DFT results

r2SCAN+rVV10 gives cubic HgCsCl₃ a bare plasma frequency ω_pl of 0.53 eV, a Fermi velocity v_F (rms) of 2.92 ×10⁵ m/s and a ρ·λ of 662 ×10⁻¹⁶ Ω m².
r2SCAN gives ZnAg₂LiCl₆ in P1 a bare plasma frequency ω_pl of 1.62 eV, a Fermi velocity v_F (rms) of 2.73 ×10⁵ m/s, a ρ·λ of 52.4 ×10⁻¹⁶ Ω m², an ω_p,min of 0.25 eV, a ħω_p (max) of 2.07 eV and a ρλ along the most favorable axis of 33.3 ×10⁻¹⁶ Ω m².
r2SCAN gives Sn₂Rh₄Sc in R-3m a bare plasma frequency ω_pl of 3.41 eV, a Fermi velocity v_F (rms) of 5.35 ×10⁵ m/s, a ρ·λ of 24.4 ×10⁻¹⁶ Ω m², an ω_p,min of 2.86 eV, a ħω_p (max) of 3.66 eV and a ρλ along the most favorable axis of 21.8 ×10⁻¹⁶ Ω m².
r2SCAN gives Cd6RhO8 in Fm-3m a bare plasma frequency ω_pl of 1.00 eV, a Fermi velocity v_F (rms) of 1.60 ×10⁵ m/s, a ρ·λ of 81.3 ×10⁻¹⁶ Ω m² and a current spin polarization of -99 %.